Computed values

We ran hybrid DFT (HSE06) on the Ti–H complex (Ti_Hf–H_i) in m-hafnium oxide (charge 0, spin 1/2, about C1 symmetry, nucleus: O with 1 H at 1.80 Å, 2 Hf at 2.05 to 2.11 Å and 1 Ti at 2.09 Å, 2.09 Å from the atom with the most spin) and found that its isotropic ¹⁷O hyperfine coupling a is 3.33 MHz, its axial ¹⁷O hyperfine coupling b (A∥ = a + 2b) is -1.84 MHz, its quadrupole coupling eQVzz/h of ¹⁷O is -1.06 MHz, its field-gradient asymmetry η is 0.79, its net spin on the atom (in its Voronoi cell) is 0.012 electrons and its net p spin on the atom (in its PAW sphere) is -0.001 electrons.
We ran DD-PBE0 on HSE06 geometries on the B–P complex (BSi–PSi) in α-quartz silica [P3221] (charge -1, spin 1/2, about C1 symmetry, nucleus: O with 1 P at 1.61 Å and 1 Si at 1.62 Å, 1.61 Å from the atom with the most spin, the lower in isotropic coupling's size of 2 such) (remark: this charge is never the stable one) and found that its isotropic ¹⁷O hyperfine coupling a is -17.6 MHz, its axial ¹⁷O hyperfine coupling b (A∥ = a + 2b) is -3.26 MHz, its quadrupole coupling eQVzz/h of ¹⁷O is -7.96 MHz and its net spin on the atom (in its Voronoi cell) is 0.019 electrons.
We ran hybrid DFT (HSE06) on a vacancy of Al next to a vacancy of O in theta-Al2O3 [C2/m] (charge 0, spin 1/2, on the Al site with 4 O at a mean 1.77 Å and the O site with 3 Al at a mean 1.83 Å, about Cs symmetry, nucleus: O with 4 Al at 1.81 to 2.03 Å, 2.61 Å from the atom with the most spin, mean of 2 alike) and found that its isotropic ¹⁷O hyperfine coupling a is -7.38 MHz, its axial ¹⁷O hyperfine coupling b (A∥ = a + 2b) is -5.52 MHz, its quadrupole coupling eQVzz/h of ¹⁷O is -0.99 MHz, its field-gradient asymmetry η is 0.61, its net spin on the atom (in its Voronoi cell) is 0.029 electrons and its net s spin on the atom (in its PAW sphere) is 0.001 electrons.